Calculated properties

Crystal & Space group & Method & Remark & Average volume per atom [Å3/atom] \\
\hline
CSi2 & P3m1 & GFN1-xTB (tight binding) & doubtful: it relaxed to a cell whose proportions differ from the given one's by over 8% & 14.4 \\